Q: What does hybrid DFT (HSE06) give for Ag on Hf's site in monoclinic HfO2 in P21/c (charge +2, spin 1/2, about C1 symmetry, nucleus: O with 1 Ag at 2.10 Å and 3 Hf at 2.23 to 2.50 Å, 2.56 Å from the atom with the most spin)?
A: The principal ¹⁷O hyperfine value (smallest in size) is -1.73 MHz, the principal ¹⁷O hyperfine value (middle in size) is -8.09 MHz, the principal ¹⁷O hyperfine value (largest in size) is -36.0 MHz and the core-polarization part of the isotropic ¹⁷O hyperfine coupling is 11.2 MHz.

Task: estimate the HSE06 ΔSCF on r2SCAN+rVV10 geometries result for a surface Zn atom (bonded to 3 O, and to O of the adsorbate; level with the adsorbate-free surface's top heavy atom; one of 2 alike) beside reacted hexafluoroacetylacetone (enol) (split into C5HF6O2 (on Zn) and H (on O)) on clean (10-10) surface of wurtzite ZnO (surface coverage 0.75 nm⁻²) (remark: its lab check passed, but had no case like this; other products may be lower).
Answer: core-level Zn 2p3/2 binding-energy shift (relative to the substrate's own line) 0.24 eV